DFT results

Iron substituting for platinum (Fe_Pt) in MoPt2-type WPt₂ (sublattice concentration 1/18) was studied in DFT-PBEsol, where its unit-cell parameter a equals 2.751 angstrom, its b equals 3.928 angstrom, its length of lattice vector c equals 8.245 angstrom, its mean distance between the dopant and its 12 nearest neighbours equals 2.723 angstrom and its relative variation of the volume per atom equals -0.810 %.

Ag₂SiTe₃(010) [Cc, monoclinic] (film 13.3 angstroms in thickness) was studied in MS0 (remark: doubtful: it includes the strain energy of another functional's geometry), where its surface energy equals 0.31 J/m2.

Neutral titanium on the tungsten site (Ti_W) in TiW₂NbSe₈ [P-6m2, hexagonal] (36-site supercell, all Δμ = 0 relative to the elemental phases) was studied in PET-MAD-S 1.6 (machine-learned potential) (remark: doubtful: it includes the strain energy of another functional's geometry), where its defect formation energy equals -1.46 eV.

Within HSE06@PBE, LaSO(110) [Cmce, orthorhombic] (film 8.0 angstroms in thickness) is found to have a calculated Eg^dir of 3.160 eV.

La2SeSO2 [Cmc21] was studied in DFT-PBEsol (remark: doubtful), where its electron band mass equals 0.47 m0.

A (100)-oriented slab of MgSnP (ca. 9 Å thick, in the ordered crystal's own setting) was studied in DFT-HSE06 (remark: doubtful: this k-mesh is coarse for a metal), where its work function φ equals 3.44 eV.

The (001) surface of Ag4SnSe5 [I4/m] (5.5 Å film) was studied in BEEF-vdW, where its work function φ equals 5.67 eV.

YSc₄In₃N₈ [Pm, monoclinic] was studied in DFT-PBEsol, where its calculated largest Eg near the Fermi energy equals 1.144 eV and its calculated HOMO-LUMO gap equals 1.144 eV.

Within r²SCAN+D3(BJ)-ATM, Ge substituting for As in a sheet of AsP (25% Ge) (remark: doubtful) is found to have a work function φ of 5.17 eV.

Within DFT-r2SCAN, aluminum substituting for gallium (Al_Ga) in D03 Fe₃Ga (sublattice concentration 1/8) is found to have a unit-cell parameter a of 5.792 angstrom, a mean distance between the dopant and its 8 nearest neighbours of 2.510 angstrom and a relative variation of the volume per atom of -0.152 %.

Within SevenNet-0 (machine-learned potential), SiO₂ [P6₃22, hexagonal] is found to have an enthalpy of formation of -2.84 eV per atom. As measured, SiO2 (quartz, P3121) has a formation enthalpy of -217.5 kcal/mol (298 K).

Within DFT-HSE06, a neutral vacancy on the arsenic sublattice (V_As) (site 4 of 7) in Ga₅Al₃As₇Sb [Pm, monoclinic] (32 atoms per supercell) (remark: doubtful) is found to have a net magnetic moment of the simulation cell (spin only) of 0.500 μB and a max. atomic spin moment ms of 0.057 μB.

Within HSE12s, a (001) film of Cr2TeO6 (about 9 Å thick, with S for the outermost O) (remark: doubtful) is found to have a work function φ of 6.38 eV.

An isolated sheet of TaGaOCl₄ [C2, monoclinic] (layer number N = 1) was studied in HISS+SOC, where its calculated energy band gap equals 3.16 eV.

Within DFT (LDA), lead substituting for bismuth (Pb_Bi) (site 1 of 2) in GeBi₂S₂Te₂ [R3m, rhombohedral] (sublattice concentration 1/8) is found to have a calculated largest Eg near the Fermi energy of 0.496 eV and a calculated HOMO-LUMO gap of 0.000 eV.

Neutral selenium on the arsenic site (Se_As) in Ba₄AsSe₂ [P2₁/m, monoclinic] (28-site supercell, all Δμ = 0 relative to the elemental phases) was studied in DFT-PBEsol, where its defect formation energy equals -1.04 eV.

Molybdenum substituting for osmium (Mo_Os) in GdOs₂Si₂ [I4/mmm, tetragonal] (sublattice concentration 1/10) was studied in DFT-PBEsol, where its unit-cell parameter a equals 4.107 angstrom, its length of lattice vector c equals 9.866 angstrom, its mean distance between the dopant and its 4 nearest neighbours equals 2.477 angstrom and its relative variation of the volume per atom equals 0.569 %.

A neutral vacancy on the zirconium sublattice (V_Zr) (13-fold site) in MgZr₂Pt [P4mm, tetragonal] (32-site supercell, all Δμ = 0 relative to the elemental phases) was studied in DFT-HSE06 (remark: doubtful: it includes the strain energy of another functional's geometry), where its defect formation energy equals 4.00 eV.

Within DFT (LDA), Y₄GaAsS₂ [P2/m, monoclinic] is found to have an electronic density of states near the Fermi level (within about 0.4 eV) of 0.346 states/eV per atom.

Within optB88-vdW, LiPF₆ [Fm-3m, cubic] is found to have a calculated Eg^dir of 7.813 eV.

Within DFT-r2SCAN, scandium substituting for niobium (Sc_Nb) in Nb₃Te [Pm-3n, cubic] (sublattice concentration 1/24) is found to have a unit-cell parameter a of 5.277 angstrom, a mean distance between the dopant and its 14 nearest neighbours of 3.075 angstrom and a relative variation of the volume per atom of 0.487 %.

Within rev-vdW-DF2, Pd₆ZnSi(100) [I4/mmm, tetragonal] (film 6.1 angstroms in thickness) (remark: doubtful: it includes the strain energy of another functional's geometry) is found to have a surface energy of 1.57 J/m2.

A neutral vacancy on the nickel sublattice (V_Ni) (5-fold site) in YNi₃Si₃ [I4/mmm, tetragonal] (28-site supercell, all Δμ = 0 relative to the elemental phases) was studied in MACE-MPA-0 (machine-learned potential), where its defect formation energy equals 1.90 eV.

Within rev-vdW-DF2, tetragonal CsO₂(001) (film 7.1 angstroms in thickness) (remark: doubtful: it includes the strain energy of another functional's geometry) is found to have a surface energy of 0.19 J/m2.